Simulation summary

At the a mean-field microkinetic model on RPBE//rev-vdW-DF2 (worse than guessing on published processes) level, thermal ALD of PtSi on Si-terminated PtSi(011) (axes b < a < c) from Pt(MeCp)(CH3)3, then SiCl4, then H2 (doses: 10 Pa for 2 s then 100 Pa for 10 s then 100 Pa for 10 s, with 5 s purges) (remark: this model missed its lab check; growth from the precursor alone may be false; the model has no sink for the precursor's carbon, so any that stays limits growth; saturation is unsure, as dense layers rebuild the surface; no growth of PtSi; that may be false, as this functional puts deposition too far uphill) shows a net Pt atom uptake per ALD cycle at 400 °C of 0.00 atoms/nm² and a net Si atom uptake per ALD cycle at 400 °C of 0.00 atoms/nm².